Simulation summary

double perovskite MgBa2TeO6(100) slab, outermost layer O, subsurface 2 Ba and, on the other side, outermost layer MgTeO4, subsurface O / DFT (r2SCAN) / γ_avg 1.28 J/m^2 / ESS − EV (filled surface states) 1.07 eV / unoccupied surface-state position below the conduction band edge 0.98 eV / directionally averaged mean tensile surface stress f 1.7 N/m
Ga2CoHf6(0001) slab in P-62m, no. 189, outermost layer Hf3Ga2, subsurface Hf3Co and, on the other side, outermost layer Hf3Co, subsurface Hf3Ga2 / DFT (r2SCAN) / γ_avg 2.01 J/m^2 / directionally averaged mean tensile surface stress f 2.2 N/m
LaMgPtGe2 in I-4m2, (101) surface, ending in Mg over Ge and, on the other side, ending in La over Pt / DFT (r2SCAN) / γ_avg 1.18 J/m^2 / directionally averaged mean tensile surface stress f 1.0 N/m
Y10In3Sn3 in P-62m, (0001) surface, ending in half a plane of Y over Y3In3 and, on the other side, ending in half a plane of Y over Y3Sn3 / DFT (r2SCAN) / γ_avg 1.06 J/m^2 / directionally averaged mean tensile surface stress f 0.4 N/m
In3ZnPd2La3(11-21) slab in P-62m, no. 189, outermost layer 2 Pd, subsurface 2 La and, on the other side, outermost layer ZnIn, subsurface La / DFT (r2SCAN) / γ_avg 0.94 J/m^2 / directionally averaged mean tensile surface stress f 1.0 N/m
IrScCaO6(0001) slab in P-31c, no. 163, outermost layer 3 O, subsurface ScIr and, on the other side, outermost layer Ca, subsurface 3 O / DFT (r2SCAN) / γ_avg 0.76 J/m^2 / directionally averaged mean tensile surface stress f -1.9 N/m
tetragonal double perovskite GaSr2SbO6(001) slab, outermost layer GaSbO4, subsurface Sr2O2 and, on the other side, outermost layer Sr2O2, subsurface GaSbO4 / DFT (r2SCAN) / γ_avg 1.32 J/m^2 / ESS − EV (filled surface states) 0.33 eV / unoccupied surface-state position below the conduction band edge 0.83 eV / directionally averaged mean tensile surface stress f 2.1 N/m
Co3ScSi2(11-21) slab in P6/mmm, no. 191, outermost layer Co, subsurface ScCo2Si2 and, on the other side, outermost layer ScCo2Si2, subsurface Co / DFT (r2SCAN) / γ_avg 2.29 J/m^2 / directionally averaged mean tensile surface stress f 2.6 N/m
FeNbGe(120) slab in Amm2, no. 38, outermost layer Nb, subsurface Fe and, on the other side, outermost layer Fe, subsurface Nb / DFT (r2SCAN) / γ_avg 2.14 J/m^2 / directionally averaged mean tensile surface stress f 0.0 N/m
ThIn3 in Pm-3m, (100) surface, ending in ThIn over 2 In and, on the other side, ending in 2 In over ThIn / DFT (r2SCAN) / γ_avg 1.03 J/m^2 / directionally averaged mean tensile surface stress f 1.4 N/m
NiHf6Sb2(0001) slab in P-62m, no. 189, outermost layer Hf3Sb2, subsurface Hf3Ni and, on the other side, outermost layer Hf3Ni, subsurface Hf3Sb2 / DFT (r2SCAN) / γ_avg 2.00 J/m^2 / directionally averaged mean tensile surface stress f 1.5 N/m
Al9Ir2(001) slab in P21/c, no. 14, outermost layer Al, subsurface 3 Al and, on the other side, outermost layer Ir, subsurface 2 Al / DFT (r2SCAN) / γ_avg 1.57 J/m^2 / directionally averaged mean tensile surface stress f 0.8 N/m